First-principles data

Task: estimate the PBEsol result for nickel interstitial migration in sinoite (Si2N2O) (path: the lowest for long-range travel along one line, charge +1) (remark: not checked against measurements).
Answer: migration energy 0.25 eV

Task: estimate the HSE06 (relaxed in HSE06) result for hydrogen interstitial (H_i) in a-In-Al-Zn-O with In:Al:Zn = 3:1:2 (electron chemical potential at the CBM, ½H2 as the reservoir) (remark: a learned potential made the glass; not checked against measurements).
Answer: sample-to-sample standard deviation of the lowest-energy-site formation energy, charge state +1 0.14 eV and std. dev. over samples of E_form at the lowest-energy site (charge -1, hydride sites only at charge -1) 0.09 eV